First-principles data

MS2 run on AlTa3C2 MAX phase, Cd at the Al position, 25% Cd-doped finished: DOS near EF (about ±0.4 eV) = 0.275 states/eV per atom